First-principles data

## Ba7Ca2Mn3Cr2O20 in C2/m
r2SCAN+U results
field gradient Vzz (Ca): -0.52 ×10²¹ V/m²
field gradient's asymmetry (Ca): 0.20
quadrupole coupling size (Ca): 0.514 MHz
highest NQR line (Ca): 0.110 MHz
field gradient Vzz (Cr): 9.55 ×10²¹ V/m²
field gradient's asymmetry (Cr): 0.08

## YScPdCu in Amm2
r²SCAN results
field gradient Vzz (Pd): -10.3 ×10²¹ V/m²
field gradient's asymmetry (Pd): 0.48
quadrupole coupling size (Pd): 164 MHz
highest NQR line (Pd): 47.3 MHz
field gradient Vzz (Cu): 3.75 ×10²¹ V/m²
field gradient's asymmetry (Cu): 0.54

## Cr8N in P42/mnm, No. 136
r²SCAN results
field gradient Vzz (N): -1.95 ×10²¹ V/m²
field gradient's asymmetry (N): 0.36
quadrupole coupling size (N): 0.964 MHz
highest NQR line (N): 0.810 MHz

## Y3CoAl3Ge2 in P-62m, No. 189
r²SCAN results
field gradient Vzz (Al): -2.58 ×10²¹ V/m²
field gradient's asymmetry (Al): 0.12
quadrupole coupling size (Al): 9.16 MHz
highest NQR line (Al): 2.74 MHz
field gradient Vzz (Ge): -9.69 ×10²¹ V/m²
field gradient's asymmetry (Ge): 0.00

## Ca4AgAuN in Cmcm
r²SCAN results
field gradient Vzz (Ag): 3.25 ×10²¹ V/m²
field gradient's asymmetry (Ag): 0.11
field gradient Vzz (N): 1.14 ×10²¹ V/m²
field gradient's asymmetry (N): 0.02
quadrupole coupling size (N): 0.561 MHz
highest NQR line (N): 0.423 MHz

## Rb3LaAc2O6 in C2/m, No. 12
r²SCAN results
field gradient Vzz (La): 17.1 ×10²¹ V/m²
field gradient's asymmetry (La): 0.00
quadrupole coupling size (La): 85.1 MHz
highest NQR line (La): 18.2 MHz
field gradient Vzz (Ac): 46.7 ×10²¹ V/m²
field gradient's asymmetry (Ac): 0.00

## Rb3K3MgBr8 in R-3m, No. 166
r2SCAN+rVV10 results
field gradient Vzz (Rb): 3.23 ×10²¹ V/m²
field gradient's asymmetry (Rb): 0.68
quadrupole coupling size (Rb): 10.4 MHz
highest NQR line (Rb): 5.60 MHz
field gradient Vzz (K): 1.27 ×10²¹ V/m²
field gradient's asymmetry (K): 0.82

## Rb3RhO3 in Cmcm, No. 63
r²SCAN results
field gradient Vzz (Rh): -41.8 ×10²¹ V/m²
field gradient's asymmetry (Rh): 0.09

## Tl2CuF4 in I4/mmm
r2SCAN+U results
field gradient Vzz (Tl): -0.46 ×10²¹ V/m²
field gradient's asymmetry (Tl): 0.00
field gradient Vzz (Cu): 26.3 ×10²¹ V/m²
field gradient's asymmetry (Cu): 0.00
quadrupole coupling size (Cu): 140 MHz
highest NQR line (Cu): 69.9 MHz

## ThAsSe in P4/nmm, No. 129
r²SCAN results
field gradient Vzz (Th): -7.60 ×10²¹ V/m²
field gradient's asymmetry (Th): 0.00
quadrupole coupling size (Th): 572 MHz
highest NQR line (Th): 172 MHz
field gradient Vzz (As): -20.2 ×10²¹ V/m²
field gradient's asymmetry (As): 0.00

## Ca2CuF6 in Cmce, No. 64
r2SCAN+U results
field gradient Vzz (Ca): -0.78 ×10²¹ V/m²
field gradient's asymmetry (Ca): 0.30
quadrupole coupling size (Ca): 0.765 MHz
highest NQR line (Ca): 0.162 MHz
field gradient Vzz (Cu): -16.3 ×10²¹ V/m²
field gradient's asymmetry (Cu): 0.03

## Ba4PbAt4 in C2/m, No. 12
r2SCAN+rVV10 results
field gradient Vzz (Pb): 7.27 ×10²¹ V/m²
field gradient's asymmetry (Pb): 0.13

## Ba2Cu3MgF14 in P-1, No. 2
r²SCAN results
field gradient Vzz (Mg): 1.21 ×10²¹ V/m²
field gradient's asymmetry (Mg): 0.71
quadrupole coupling size (Mg): 5.82 MHz
highest NQR line (Mg): 1.62 MHz

## Mg3ZnTe4 in P-43m, No. 215
r2SCAN+rVV10 results
field gradient Vzz (Mg): 0.30 ×10²¹ V/m²
field gradient's asymmetry (Mg): 0.00
quadrupole coupling size (Mg): 1.46 MHz
highest NQR line (Mg): 0.439 MHz
field gradient Vzz (Zn): 0.00 ×10²¹ V/m²
field gradient Vzz (Te): 12.7 ×10²¹ V/m²

## Dy11Ni4In9 in Cmmm
r²SCAN results
field gradient Vzz (Ni): 5.89 ×10²¹ V/m²
field gradient's asymmetry (Ni): 0.61
quadrupole coupling size (Ni): 23.1 MHz
highest NQR line (Ni): 12.2 MHz

## Ba2EuV2O8 in R-3m, No. 166
r²SCAN results
field gradient Vzz (Ba): -15.7 ×10²¹ V/m²
field gradient's asymmetry (Ba): 0.00
quadrupole coupling size (Ba): 89.4 MHz
highest NQR line (Ba): 44.7 MHz
field gradient Vzz (Eu): -23.2 ×10²¹ V/m²
field gradient's asymmetry (Eu): 0.00

## C8H20Cl4N2Pb in P21/c, No. 14
r2SCAN+rVV10 results
field gradient Vzz (N): 1.49 ×10²¹ V/m²
field gradient's asymmetry (N): 0.42
quadrupole coupling size (N): 0.734 MHz
highest NQR line (N): 0.628 MHz
field gradient Vzz (Pb): -10.7 ×10²¹ V/m²
field gradient's asymmetry (Pb): 0.11

## YIrPtGe2 in P4/nmm, No. 129
r²SCAN results
field gradient Vzz (Y): 2.41 ×10²¹ V/m²
field gradient's asymmetry (Y): 0.00

## Pb5GeCl12 in C2/m, No. 12
r2SCAN+rVV10 results
field gradient Vzz (Ge): 2.17 ×10²¹ V/m²
field gradient's asymmetry (Ge): 0.04
quadrupole coupling size (Ge): 10.3 MHz
highest NQR line (Ge): 1.72 MHz

## CrMnRu4Ga2 in P4/mmm
r²SCAN results
field gradient Vzz (Cr): 1.31 ×10²¹ V/m²
field gradient's asymmetry (Cr): 0.35
quadrupole coupling size (Cr): 4.77 MHz
highest NQR line (Cr): 2.43 MHz
field gradient Vzz (Mn): -0.26 ×10²¹ V/m²
field gradient's asymmetry (Mn): 0.53

## AgVO3 in Cmcm, No. 63
r²SCAN results
field gradient Vzz (Ag): -5.12 ×10²¹ V/m²
field gradient's asymmetry (Ag): 0.63
field gradient Vzz (V): -0.111 ×10²¹ V/m²
field gradient's asymmetry (V): 0.01
quadrupole coupling size (V): 0.139 MHz
highest NQR line (V): 0.030 MHz

## Y2OSe2 in Pnma
r²SCAN results
field gradient Vzz (O): -0.82 ×10²¹ V/m²
field gradient's asymmetry (O): 0.16
quadrupole coupling size (O): 0.508 MHz
highest NQR line (O): 0.152 MHz

## Pd2CrSe2 in Ibam, No. 72
r²SCAN results
field gradient Vzz (Cr): -1.91 ×10²¹ V/m²
field gradient's asymmetry (Cr): 0.99
quadrupole coupling size (Cr): 6.92 MHz
highest NQR line (Cr): 3.98 MHz
field gradient Vzz (Se): 10.6 ×10²¹ V/m²
field gradient's asymmetry (Se): 0.38

## KTlMgBr4 in P21/m, No. 11
r2SCAN+rVV10 results
field gradient Vzz (K): -0.82 ×10²¹ V/m²
field gradient's asymmetry (K): 0.95
quadrupole coupling size (K): 1.19 MHz
highest NQR line (K): 0.680 MHz
field gradient Vzz (Tl): -3.77 ×10²¹ V/m²
field gradient's asymmetry (Tl): 0.78

## TlSrVS4 in P21/m
r2SCAN+rVV10 results
field gradient Vzz (Tl): 2.69 ×10²¹ V/m²
field gradient's asymmetry (Tl): 0.23
field gradient Vzz (Sr): 3.61 ×10²¹ V/m²
field gradient's asymmetry (Sr): 0.78
quadrupole coupling size (Sr): 26.6 MHz
highest NQR line (Sr): 4.20 MHz

## LaY2MgCo in P4/mmm
r²SCAN results
field gradient Vzz (Mg): 0.28 ×10²¹ V/m²
field gradient's asymmetry (Mg): 0.00
quadrupole coupling size (Mg): 1.34 MHz
highest NQR line (Mg): 0.402 MHz
field gradient Vzz (Co): 5.31 ×10²¹ V/m²
field gradient's asymmetry (Co): 0.00

## Li4BaCu3F12 in Im-3
r2SCAN+U results
field gradient Vzz (Li): 0.099 ×10²¹ V/m²
field gradient's asymmetry (Li): 0.00
quadrupole coupling size (Li): 0.096 MHz
highest NQR line (Li): 0.048 MHz
field gradient Vzz (Ba): 0.00 ×10²¹ V/m²
field gradient Vzz (Cu): -16.4 ×10²¹ V/m²

## Co9Si4B2 in I-42m, No. 121
r²SCAN results
field gradient Vzz (Si): 4.34 ×10²¹ V/m²
field gradient's asymmetry (Si): 0.04
field gradient Vzz (B): 0.71 ×10²¹ V/m²
field gradient's asymmetry (B): 0.45
quadrupole coupling size (B): 0.701 MHz
highest NQR line (B): 0.362 MHz

## Sc9MgIn2 in P4/mmm, No. 123
r²SCAN results
field gradient Vzz (Mg): -0.46 ×10²¹ V/m²
field gradient's asymmetry (Mg): 0.00
quadrupole coupling size (Mg): 2.20 MHz
highest NQR line (Mg): 0.660 MHz
field gradient Vzz (In): 0.83 ×10²¹ V/m²
field gradient's asymmetry (In): 0.00

## La3YIn2 in Pmc21
r²SCAN results
field gradient Vzz (Y): -3.51 ×10²¹ V/m²
field gradient's asymmetry (Y): 0.80

## Sc2Ni3 in Immm, No. 71
r²SCAN results
field gradient Vzz (Sc): -2.40 ×10²¹ V/m²
field gradient's asymmetry (Sc): 0.36
quadrupole coupling size (Sc): 12.8 MHz
highest NQR line (Sc): 2.70 MHz

## SrSc4Ni5 in P4/mmm, No. 123
r²SCAN results
field gradient Vzz (Sr): -11.7 ×10²¹ V/m²
field gradient's asymmetry (Sr): 0.00
quadrupole coupling size (Sr): 86.5 MHz
highest NQR line (Sr): 14.4 MHz